Computed values

the fcc Cu(001) / bcc W(001) junction, listed from the bottom up, matched at 8:5 surface cells, strained by up to 0.5%, each crystal's close-packed rows turned from the last one's by 18° by r²SCAN (remark: an idealized interface) => Bader charge per area on the lower Cu (positive = electron loss) -2.6 e/nm², net sheet charge density of the upper W (Bader partitioning) 2.6 e/nm²
fcc Cu(111)/bcc Mo(110)/fcc Cu(111) trilayer with a spacer 4 atomic planes thick, listed from the bottom up, matched at 10:8:10 surface cells, strained by up to 1.1%, each crystal's close-packed rows turned from the last one's by 6° then 6°, the two leads aligned by r²SCAN (remark: an idealized interface) => Bader charge per area on the lower Cu (positive = electron loss) -2.2 e/nm², net Bader charge of the Mo normalized to interface area 4.5 e/nm², net sheet charge density of the upper Cu (Bader partitioning) -2.2 e/nm²
fcc Cu(111)–R-3m CaSi<sub>2</sub>(11-20) contact, listed from the bottom up, matched at 12:1 surface cells, strained by up to 1.4%, each crystal's close-packed rows turned from the last one's by 1° by r²SCAN (remark: an idealized interface) => Bader charge per area on the lower Cu (positive = electron loss) -1.8 e/nm², Bader-partitioned net charge per unit area of the upper CaSi<sub>2</sub> 1.8 e/nm²
junction of face-centered cubic copper (111) with LaSi<sub>2</sub>(100) in the ThSi<sub>2</sub> structure, listed from the bottom up, matched at 22:2 surface cells, strained by up to 2.5%, each crystal's close-packed rows turned from the last one's by 12° by r²SCAN (remark: an idealized interface) => Bader charge per area on the lower Cu (positive = electron loss) -1.7 e/nm², Bader-partitioned net charge per unit area of the upper LaSi<sub>2</sub> 1.7 e/nm²